{"formula": "zinc-blende GeSi", "case": "point defect Co_i", "xc": "DFT-HSE06", "remark": "this charge state isn't settled", "d_NN(Co–Si) at q = +1 [Å]": 2.42}
{"formula": "Mo5Si3", "sg": "I4/mcm", "case": "(100) surface, outer planes as cut: Mo2/Mo2Si2/Mo2/Si2 at depths of 0.0/0.7/1.5/2.4 Å, axes: 9.7 × 9.7 × 4.9 Å", "xc": "optB88-vdW//rev-vdW-DF2", "remark": "not checked against measurements", "surface energy per unit area (at mid-range chemical potentials) [J/m²]": 2.93}
{"formula": "O⁻ formation from gaseous SiOClBr by electron-induced ion-pair dissociation, leaving SiClBr⁺", "xc": "PBE0-D3(BJ)//ωB97X-D3(BJ)", "remark": "not checked against measurements", "thermodynamic energy threshold E_thr at 0 K [eV]": 13.23}
{"formula": "zinc-blende GaAs", "sg": "F-43m", "case": "interstitial As, charge +1, atom: Ga with 3 As at 2.30 to 2.37 Å, 2.3 Å from the defect", "xc": "r²SCAN ΔSCF", "remark": "such values missed their lab check, which had only other elements; one k-point can split like atoms by about 0.3 eV", "Ga 2p BE shift vs. pristine crystal [eV]": 0.47, "Ga 2p BE shift due to initial-state effects, relative to the perfect lattice [eV]": 0.56, "final-state term of the Ga 2p CLS (referenced to the defect-free bulk) [eV]": -0.09}
{"formula": "first intermediate in the aqueous cleavage of the Si-Si bond of SiH2(SiH3)-SiH3 (a cluster model of silicon) by HO2⁻ (keeping its O-O bond)", "case": "3 further explicit waters, etchant at 1 mol/L, associative path; at this point: adduct", "xc": "ωB97M-V/SMD//B3LYP-D4", "Si(central)–Si(leaving) Wiberg index": 0.95, "intrinsic atomic orbital (IAO) charge on the Si center [e]": 0.36, "IAO-derived partial atomic charge on the Si being displaced [e]": 0.34, "WBI of the newly formed Si–O bond": 0.30}
{"formula": "N-decorated O vacancy near the interface of amorphous HfO2 on amorphous In3GaZn2O8", "case": "2.9 Å deep in a-In3GaZn2O8, measured from interface 1", "xc": "TASK", "remark": "one site in one model; a metastable level in HSE06; the glass itself may hold the carrier; the same calculation in HSE06 missed its lab check", "+2/+1 trap level above the valence band edge of amorphous In3GaZn2O8 [eV]": 0.70, "+1/0 trap level above the valence band edge of amorphous In3GaZn2O8 [eV]": 0.59, "0/-1 trap level above the valence band edge of amorphous In3GaZn2O8 [eV]": 0.73}
{"formula": "CO* on Mo(110) at a CO precoverage of 7.1 nm⁻²", "case": "1.12 nm² surface supercell", "xc": "RPBE//rev-vdW-DF2", "remark": "the same calculation in rev-vdW-DF2 missed its lab check on clean surfaces", "E_ads (negative if bound) [eV]": -1.01, "change in adsorption energy relative to the clean surface (positive = weaker binding) [eV]": 0.44}
{"formula": "hexagonal Cu4 Ge2 Hf3", "sg": "P-62m, No. 189", "case": "at the r2SCAN equilibrium geometry", "xc": "HSE06 + Boltzmann transport with a constant mean free path", "remark": "the same calculation in r2SCAN missed its lab check", "n_H(295 K) from the magnitude of the mean Hall coefficient [×10²² cm⁻³]": 1.28, "Hall mobility μ_H at 295 K per nanometer of mean free path [cm² V⁻¹ s⁻¹]": 1.68}
{"formula": "unsupported 2-cation-layer (111) slab cleaved from ferroelectric o-ZrO2 (Pca21)", "case": "P ∥ c, 4 H2O(ads) per face, 46 Å² cell", "xc": "r²SCAN+rVV10", "remark": "not checked against measurements; some molecules are loosely bound and turn easily; sensitive to the arrangement of H", "difference in vacuum energy level, positively poled face minus negatively poled face [eV]": -0.30, "ionization potential change ΔI compared with the bare slab (bulk valence band top to vacuum level, both faces averaged) [eV]": -1.32}
{"formula": "the gas-phase reaction TiMe4 + H2S → TiMe3(SH) + CH4", "xc": "ωB97M(2)//PBE0-D3(BJ)", "remark": "not checked against measurements", "ΔH_298K for the reaction [kJ/mol]": -140.2}
{"formula": "ligand substitution in aqueous medium ([TaO(OH)3(H2O)2] + C6H6O2 ⇄ [Ta(C6H4O2)(OH)3(H2O)] + 2 H2O)", "case": "ligand, in any protonation state: catecholate", "xc": "DLPNO-CCSD(T)/CBS//B3LYP-D4 plus ωB97M-V/SMD solvation with no outer waters", "remark": "not checked against measurements, and ωB97M-V/SMD's mean absolute error on binding constants is 8.1 log units", "log K_eq at 25 °C": 5.8}
{"formula": "amorphous InGaZnO4 of low density (4.75 g/cm³)", "case": "O atom (bonded to 3 In at 2.06 to 2.15 Å), defect-free, quenched sample 3", "xc": "DFT-r2SCAN", "remark": "such values missed their lab check; a learned potential made the glass", "¹⁷O quadrupole coupling constant (C_Q) [MHz]": 4.13, "EFG tensor asymmetry": 0.42}
{"formula": "bare TiN(100) slab", "case": "tetrakis(dimethylamido)hafnium adsorbed, 1.16 nm² surface unit cell", "xc": "r²SCAN+rVV10", "closest approach of the molecule's Hf to any surface N atom [Å]": 2.29, "closest approach of the molecule's N to any surface Ti atom [Å]": 2.28, "max. Δd/d_0 of the molecule's Hf-N bonds on adsorption [%]": 8, "adsorbate net charge from Bader analysis [e]": -0.21}
{"formula": "dissociation of adsorbed CH3C(CH2)NC(CH3)NC(CH2)CH2 into adsorbed CH2C(CH2)NC(CH3)NC(CH2)CH2 and an adsorbed H atom on Ni-terminated δ-Ni2Si(100) (axes b < a < c)", "xc": "rev-vdW-DF2", "remark": "not checked against measurements", "reaction energy for separately adsorbed reactants and products [eV]": 0.29}
{"formula": "gaseous NiH(acac)", "case": "acac: acetylacetonate", "xc": "PBE0-D3(BJ)//ωB97X-D3(BJ)", "remark": "the singlet is spin-contaminated, so the true gap may be twice this", "singlet–triplet gap (E_S − E_T) [kJ/mol]": 30.5}
{"formula": "amorphous SiO2 with 4.1 OH per nm²", "case": "band of the Si-O stretch of OH bonded to Si (mixed with the motion of the slab's own bonds; symmetric Si-O stretch of OH bonded to Si; 4 modes per cell) at the reacting site before the step O-H* + HfCl4 → O-HfCl3* + HCl, 1.5 nm² cell", "xc": "r²SCAN+rVV10", "remark": "such values missed their lab check in r2SCAN+rVV10; one small patch, and a learned potential made the glass", "ω_harm (intensity-weighted mean) [cm-1]": 958, "harmonic vibrational frequency upon H-to-D isotopic substitution [cm-1]": 944}
{"formula": "Cl-capped (001) face of silicon with 2×1 periodicity", "case": "band of the symmetric Si-Cl stretch of Cl bonded to Si (mixed with the motion of the slab's own bonds; Si-Si stretch of Si bonded to three Cl and Si; one mode per cell) at the reacting site after the step SiCl2(g) + Cl* → SiCl3* (at a surface Si atom), 2.4 nm² supercell", "xc": "DFT-PBEsol", "remark": "the product may have lower forms", "average bond length for the stretching mode [Å]": 2.042}
{"formula": "magnesium at the [1-10] tilt Σ11 (113) symmetric coincidence-site-lattice grain boundary in FCC Cu", "case": "solute coverage of one atom per 0.85 nm²", "xc": "DFT-r2SCAN", "remark": "not checked against measurements", "ΔE_seg,FS from substitutional bulk Cu, minimum-energy site on either fracture surface, negative if bound [eV]": -0.80}
{"formula": "neutral Ne atom interacting with a neutral As atom in vacuum", "case": "lowest potential curve found, separated-atom asymptote set to zero", "xc": "scalar-relativistic Hartree-Fock", "remark": "not checked against measurements", "V(r = 1.6 Å) [eV]": 5.804, "V(r = 1.8 Å) [eV]": 3.853, "V(r = 2 Å) [eV]": 2.215, "V(r = 2.2 Å) [eV]": 1.251, "V(r = 2.4 Å) [eV]": 0.698, "V(r = 2.6 Å) [eV]": 0.385}
{"formula": "N at the coincidence-lattice interface between Ir(111) and Si-terminated 3C-SiC(111)", "case": "Γ = 1/0.77 atoms/nm², 4:3 interface supercell, twisted by 30°, SiC lattice strained 1.9% and 1.9%", "xc": "DFT-PBEsol", "remark": "the same calculation in r2SCAN missed its lab check; an idealized interface, with no sites tried inside the SiC; the conductor would break within itself first; includes a transfer of charge that parted faces wouldn't have", "Δ(2γ_int) per solute atom in the Rice-Wang model, solute on the SiC fracture surface (negative = embrittling) [eV]": -2.57}
{"formula": "COS/H(1 ML, fcc)/Ru(0001)", "case": "coverage 0.99 per nm², reacted: CHSO (with H from the surface, on Ru)", "xc": "vdW-DF2", "remark": "not checked against measurements; other products may be lower", "E_ads for reactive adsorption from the gas phase (negative if exothermic) [eV]": -0.27}
{"formula": "Si2H6 adsorbed on the Ni/Si-terminated NiSi(111) surface", "xc": "detailed balance with unit sticking on r²SCAN+rVV10//rev-vdW-DF2", "remark": "the same calculation in rev-vdW-DF2 missed its lab check on binding energies; some starts fell apart, so it may be short-lived", "log10 of the thermal desorption rate constant k_des in s⁻¹ at 200 °C": 10.6, "log10 of the thermal desorption rate constant k_des in s⁻¹ at 300 °C": 11.6, "log10 of the thermal desorption rate constant k_des in s⁻¹ at 400 °C": 12.3}
{"formula": "Cl-terminated Ge(100)-(2×1) (one Cl per dimer atom)", "case": "etch step (*Ge)2(*GeCl)GeCl + MeOH(g) → (*Ge)2(*GeCl)Ge(OCH3) + HCl(g) (MeOH replacing Cl), 1.28 nm² supercell", "xc": "HSE06-D3(BJ)//r²SCAN+rVV10 with a CCSD(T) cluster correction", "remark": "r2SCAN+rVV10 missed its lab check on barriers; the saddle may be that of another motion", "ΔE‡ relative to the adsorbed reactants [eV]": 0.66, "saddle-point energy relative to the separated-reactant asymptote [eV]": 0.36, "activation energy of the reverse reaction starting from the adsorbed products [eV]": 0.18, "ΔE_overall (maximum of later-state minus earlier-state energy, incl. desorption) [eV]": 0.72}
{"formula": "amorphous TiO2 with 4.1 OH per nm²", "case": "reaction C4H12NSi* + H2O → C4H13NOSi + H* at a full inhibitor layer of bis(dimethylamino)dimethylsilane (bound by SiMe2(NMe2)2 + H* → SiC4H12N* + C2H7N; 2.0 per nm²), 1.46 nm² cell, gas at 10 Pa", "xc": "transition-state theory on HSE06-D3(BJ)//r²SCAN+rVV10", "remark": "r2SCAN+rVV10 missed its lab check on layers' densities and losses; one patch of a glass that a learned potential made; with estimated vibrations", "log10 of the surface reaction rate constant relative to the adsorbed state, k in s⁻¹, T = 250 °C": 0.7}